DFT results

DFT-r2SCAN gives chalcopyrite ZnSnP2 (I-42d) an atomic volume of 22.6 Å³ per atom.
r2SCANh gives GaMnLi2N4 (I-4, tetragonal) an atomic volume of 10.8 Å³ per atom.
r2SCAN+rVV10 gives PuTh2La2 (I4/mmm, tetragonal) an atomic volume of 32.5 Å³ per atom.
r2SCAN+U+rVV10 gives FeMnGeO4 (Pnma, orthorhombic) an atomic volume of 11.7 Å³ per atom.
r2SCAN+rVV10 predicts that Ta2NO7 (P-1, triclinic) has an atomic volume of 12.2 Å³ per atom.
DFT-r2SCAN predicts that Mg3O2 (P4/nmm) has an atomic volume of 11.8 Å³ per atom.
DFT-r2SCAN gives In5Pd2Mg3 (R-3m, rhombohedral) (spin polarization neglected) an atomic volume of 24.3 Å³ per atom.
r2SCAN+rVV10 gives SnPbPo2 (R-3m, rhombohedral) an atomic volume of 35.1 Å³ per atom.